Calculated properties

Task: estimate the r2SCAN with HSE06 band edges + a polaron self-interaction correction result for a F interstitial defect in GaN (dopant-favourable growth limit, μ_F − μ_F(elemental) = -3.79 eV) (remark: a lower state may be missing; not checked against measurements).
Answer: defect formation energy at the valence band maximum (q = 0) 4.93 eV

Task: estimate the ωB97X-D3(BJ) result for the NiHCl···AlH2Cl product complex formed by gas-phase ligand exchange between NiCl2 and AlH3 (2S+1 = 3).
Answer: Al–Cl distance (bond formed in the reaction) 2.19 Å and MBO(Al–Cl) for the bond formed during the reaction 0.88

Task: estimate the HSE06 on r2SCAN geometries result for a Zn atom (bonded to 4 O; 2.36 Å from the defect) at an O vacancy holding one H (charge -1; as H on metal; the missing O was bonded to 3 Ga; nearest metals Ga at 1.4 Å, In at 2.1 Å, Zn at 2.4 Å, Ga at 3.3 Å and Ga at 3.4 Å) in amorphous In-Ga-Zn oxide (In:Ga:Zn = 1:3:2) (remark: such values missed their lab check; a learned potential made the glass; metals trap two of the electrons, and in HSE06 such forms are almost never as stable as charge +1).
Answer: ⁶⁷Zn C_Q -19.0 MHz

Q: What does LAK on r2SCAN geometries give for an O atom (bonded to 1 Ga and 3 Zn; 3.64 Å from the defect) at an O vacancy (charge +2; the missing O was bonded to 2 In and 1 Ga; nearest metals In at 2.3 Å, In at 2.4 Å, Ga at 2.6 Å, Zn at 3.4 Å and Ga at 3.5 Å) in amorphous 3:1:2 indium-gallium-zinc oxide (remark: such values missed their lab check; a learned potential made the glass)?
A: The ¹⁷O C_Q is 0.85 MHz.

Task: estimate the rev-vdW-DF2 result for Ge in place of one Co atom 0.2 Å below the Al/Co-terminated CoAl(110) surface.
Answer: Ge height above the topmost atoms of the clean surface 0.45 Å, Ge off-centering distance 0.65 Å, r(Ge–nearest Al) 2.62 Å, r(Ge–nearest Co) 2.71 Å, atoms-in-molecules (AIM) charge of germanium -0.91 e and largest host-lattice atomic displacement u_max 0.20 Å

Q: What does r²SCAN give for AlN [P63mc] (wurtzite structure, in tension along [2-1-13], other stresses relaxed) (remark: this method missed its lab check)?
A: The ideal tensile strength (first maximum of the true stress) is 47.4 GPa and the theoretical strength as a fraction of the modulus of elasticity E is 0.148.

Q: What does PBE0-D3(BJ) give for the gas-phase reaction GaMe2(CH2Ph) → GaMe2 + CH2Ph (remark: not checked against measurements)?
A: The bond dissociation enthalpy (BDE) at 298 K is 254.7 kJ mol⁻¹ and the entropy change of the reaction at 298 K and 1 bar is 172 J/(mol K).

Task: estimate the PBE0-D3(BJ)//ωB97X-D3(BJ) result for the gas-phase dissociative ionization e⁻ + In(C5Me5)Me → In(C5Me5) + CH3⁺ + 2 e⁻ (remark: not checked against measurements).
Answer: thermochemical threshold Eth(0 K) 10.33 eV

Task: estimate the ωB97M-V/SMD//B3LYP-D4 result for the aqueous cleavage of the Si-H bond of Si(SiH3)3-H (a cluster model of silicon) by H3PO4 (3 further explicit waters, etchant at 1 mol/L, direct path with no adduct) (remark: this method missed its lab check).
Answer: Gibbs energy of activation at 25 °C taken as the largest increase from the reactants or any preceding minimum 117.6 kJ mol⁻¹, base-10 logarithm of the per-bond Eyring rate in s⁻¹ at 25 °C and an etchant concentration of 1 mol L⁻¹ -7.8 and dilute-limit log k at 25 °C (k = second-order Eyring rate constant per bond in M⁻¹ s⁻¹) -7.8

Q: What does PBE0-D3(BJ)//ωB97X-D3(BJ) give for the dissociative attachment of a free electron to InHI2 (gas phase, products InI2⁻ and H) (remark: not checked against measurements)?
A: The thermochemical threshold Eth(0 K) is -0.65 eV.

Q: What does ωB97M-V without VV10//ωB97X-D3(BJ) give for gaseous AlCl2 (name: aluminium dichloride)?
A: The μ is 1.70 D.

Q: What does r2SCAN+rVV10//rev-vdW-DF2 give for NH3 adsorbed on Mo(321) precovered with 7.2 F per nm² (1.11 nm² cell) (remark: the same calculation in rev-vdW-DF2 missed its lab check on clean surfaces)?
A: The adsorption energy, with more negative values meaning stronger binding is -1.43 eV and the adsorption energy difference from the bare surface (positive if weaker) is -0.14 eV.